When a Zn atom (with a share of the trapped electrons; neighbours O at 1.95 and 2.05 Å; H at 1.69 Å; nearest metal In at 2.54 Å; 1.69 Å from the defect) at an O vacancy with one H 2.2 Å away (charge -1; as H on metal; the missing O was bonded to 2 In and 1 Zn; the metals nearest to the vacant site are Zn at 1.7 Å, In at 2.0 Å, In at 2.4 Å, Zn at 2.9 Å and Ga at 3.5 Å) in amorphous In-Ga-Zn oxide (In:Ga:Zn = 2:1:2) is calculated with DFT-r2SCAN (remark: not checked against measurements; a learned potential made the glass; metals trap two of the electrons, and in HSE06 such forms are almost never as stable as charge +1; without the cell's charged background, about 0.2 eV higher per unit of positive charge; with the core hole its sign may differ), the initial-state zinc 1s core-electron binding energy minus its mean value in the film without defects is 1.25 eV and the Zn 1s binding energy shift in the initial-state approximation, relative to the same atom without the defect is 1.42 eV. When the Nᵢ defect in ordered Hf₀.₅Zr₀.₅O₂ in Pc (spin state with total moment 0 μB for defect charge +1 and 1 μB for defect charge 0) is calculated with r2SCAN + one-dimensional multiphonon theory with HSE06 coupling (remark: one vibration describes it poorly; from an extrapolated curve; other routes probably dominate; such values missed their lab check badly, and real capture can be far faster), the electron capture cross-section σ_n at 300 K via direct multiphonon emission, defect charge q = +1 before capture is 8.3e-16 cm². When an intermediate in the gas-phase formation of Al(CH₃)F₂ and Ga(CH₃)₂F from AlF₃ and Ga(CH₃)₃ via ligand exchange (singlet state, after bond formation but before bond cleavage) is calculated with ωB97M-V//ωB97X-D3(BJ) (remark: not checked against measurements), the H_rel (298 K, separated reactants as zero) is -116.8 kJ/mol. When the (Zr_Hf–Fᵢ) defect complex in monoclinic hafnium dioxide in P2₁/c (charge -1, atom: Zr with 7 O at 2.07 to 2.36 Å and 1 F at 2.43 Å, part of the defect) is calculated with DFT-r2SCAN, the net Bader charge on Zr in the ground state is 2.67 e. We ran r2SCAN+rVV10//rev-vdW-DF2 on the reaction Ti(N(CH3)2)3(Cp)* → Ti(N(CH3)2)3* + (Cp)* on Si-terminated C54-TiSi2(111) precovered with 2.8 (Cp) per nm² (1.82 nm² surface supercell) (remark: the same calculation in rev-vdW-DF2 missed its lab check on clean surfaces' barriers) and found that its activation barrier relative to the adsorbed reactant is 2.82 eV and its apparent activation energy relative to the gas-phase reactant is 2.06 eV. We ran binary-encounter-Bethe (BEB) theory on Hartree-Fock orbitals with an ωB97M-V threshold on gaseous Fe(CO)4(N2) (name: tetracarbonyl(dinitrogen)iron) (remark: not checked against measurements; its ionization threshold is unsure) and found that its Maxwellian-averaged ionization rate coefficient at an electron temperature of 2 eV is 4.1e-16 m³/s, its Maxwellian-averaged ionization rate coefficient at an electron temperature of 3 eV is 2.4e-15 m³/s, its Maxwellian-averaged ionization rate coefficient at an electron temperature of 5 eV is 1.4e-14 m³/s and its Maxwellian-averaged ionization rate coefficient at an electron temperature of 10 eV is 7.9e-14 m³/s. We ran ωB97M-V/SMD//B3LYP-D4 with no outer waters on [CrO₂(C₂O₄)(H₂O)] in water (distorted trigonal bipyramidal, singlet, ligand bound by 2 carboxyl O; ligand, in any protonation state: oxalate) and found that its IAO charge on Cr is 1.48 e, its IAO partial charge summed over the oxalate ligand is -1.07 e, its mean IAO charge per oxido ligand is -0.33 e, its IAO charge on the water ligand is 0.25 e and its net atomic charge of the most positive H from IAO population analysis is 0.460 e. When the gas-phase ion-pair formation e⁻ + FeCp(SiH3)(CO)2 → Fe(SiH3)(CO)2⁺ (rearranged) + Cp⁻ + e⁻ is calculated with B2GP-PLYP-D3(BJ)//ωB97X-D3(BJ) (remark: not checked against measurements; the double hybrid and the other functionals disagree), the 0 K thermochemical limit for the reaction is 11.08 eV. We ran r2SCAN molecular dynamics on the recoil ejection of Cl from the surface of rearranged amorphous Al₂O₃ with OH, then modified by adding 0.9 HCl per nm² (outward normal impulse on the chlorine atom, bound to 1 surface aluminum atom and recessed 0.34 Å from the highest atom, 1.11 nm² simulation cell at 0 K) (remark: not checked against measurements; it probably comes clear as an ion, and the cost of making it neutral is counted; a learned potential made the glass) and found that its estimated asymptotic outward kinetic energy of Cl for an initial recoil energy of 6.255 eV is 0.04 eV. We ran DD-r2SCAN on the Fe_B defect in boron nitride in F4̄3m (total magnetic moment 4 μB for q = +1 and 5 μB for q = 0, metastable configuration at q = +1) (remark: a lower electronic state was found; such values missed their lab check) and found that its E(q = +1, R_eq of q = 0) − E(q = +1, R_eq of q = +1) is 0.39 eV, its electron–phonon coupling strength (Huang–Rhys factor) in charge state +1, from the geometry of charge state 0 is 3.6, its ħω_eff, charge state q = +1, along the +1/0 configuration coordinate is 90 meV, its E(q = 0, R_eq of q = +1) − E(q = 0, R_eq of q = 0) is 0.45 eV, its electron–phonon coupling strength (Huang–Rhys factor) in charge state 0, from the geometry of charge state +1 is 3.9 and its ħω_eff, charge state q = 0, along the +1/0 configuration coordinate is 101 meV. When a Ga atom (bonded to 4 O; 2.55 Å from the defect) at interstitial H (charge +1; as a hydroxyl; nearest metals In at 2.5 Å, Ga at 2.6 Å, In at 2.6 Å, Ga at 2.8 Å and In at 2.8 Å) in amorphous In-Ga oxide (In:Ga = 2:1) is calculated with HSE06 on r2SCAN geometries (remark: such values missed their lab check; a learned potential made the glass), the ⁷¹Ga QCC (C_Q) is 21.4 MHz. When a Ga dangling bond (backed by three N) with added O near the interface of Si3N4 on the polar faces of GaN (0.6 Å into the GaN from interface 1, the Ga face, (0001), of GaN against Si3N4) is calculated with DFT-HSE06 (remark: one site in one model; the passivant also bonds to other atoms; the defect moves or rebonds away from this site; this method missed its lab check), the isotropic hyperfine coupling constant A_iso of the 14N nucleus with the most spin density, charge state 0 is 24.2 MHz. When Al(C2H5)2(hfac) adsorbed on Al/Cu-terminated η2-CuAl(001) (axes b < c < a) (hfac: hexafluoroacetylacetonate) is calculated with detailed balance with unit sticking on optB88-vdW//rev-vdW-DF2 (remark: the same calculation in rev-vdW-DF2 missed its lab check on binding energies), the log10 of the desorption rate constant in s⁻¹ at 200 °C is -13.1, the log10 of the desorption rate constant in s⁻¹ at 300 °C is -7.3 and the log10 of the desorption rate constant in s⁻¹ at 400 °C is -3.3. When a recoiling Ga atom in GaN in P63mc (wurtzite structure, bonded to 4 N, 192-atom cell at 0 K, kicked about 3° off [11-20], 33° from pointing at a bonded neighbour, on a line that passes 0.2 Å from the Ga atom 3.2 Å ahead) is calculated with r2SCAN molecular dynamics (remark: not checked against measurements; the pseudopotentials are a few % off in the closest collision; from the kinematics of one head-on collision with a free atom), the E_min of H ions to transfer E_d (any surviving defect) is 1260 eV, the E_min of He ions to transfer E_d (any surviving defect) is 345 eV, the E_min of B ions to transfer E_d (any surviving defect) is 152 eV, the E_min of F ions to transfer E_d (any surviving defect) is 105 eV, the E_min of Ar ions to transfer E_d (any surviving defect) is 76.4 eV and the E_min of As ions to transfer E_d (any surviving defect) is 70.9 eV. We ran TASK on r2SCAN geometries on MgZnO2 (Pmc21) with Nb on 3.12% of the Zn sites (6.6×10²⁰ cm⁻³) (ordered alloy, periodic array of neutral dopants, at the undoped r2SCAN lattice, no spin-orbit coupling) (remark: the same calculation in HSE06 missed its lab check) and found that its optical mass for E ∥ a in the rigid-band model of the undoped crystal at matched electron density is 0.446 m₀, its optical effective mass along b of the undoped host in the rigid-band approximation at the same electron concentration is 0.473 m₀ and its optical effective mass for E ∥ c (pure host, rigid bands, equal electron count) is 0.458 m₀. We ran DFT-r2SCAN on Pmc2₁ MgZnO₂ with an Al-for-Zn substitution level of 3.12% (6.6×10²⁰ cm⁻³) (chemically ordered alloy, periodic neutral impurities, r2SCAN lattice of the undoped host, spin-orbit coupling neglected) (remark: the same calculation in HSE06 missed its lab check) and found that its Fermi level position above the VBM is 3.381 eV, its blue shift of the absorption edge is 0.731 eV, its electron Drude effective mass is 0.440 m₀ and its unscreened plasma energy ħω_p is 1.44 eV.